Calculated properties

formula  space group  system  theory  result
Ag₂TeI₆  P-31m  -  HISS+SOC  calculated smallest direct gap 1.838 eV
Ca₄La₂As₃O₂  I4/mmm  -  HSE12s  calculated band gap 0.00 eV
φ-AgIn₂  I4/mcm  substitutional ruthenium on the indium site, 25% Ru  WC  density of states within about 0.4 eV of the Fermi level 0.556 states/eV per atom
cubic BaSnO₃  -  substitutional magnesium on the tin site, 1 in 8  r²SCAN+rVV10  substitution energy 1.95 eV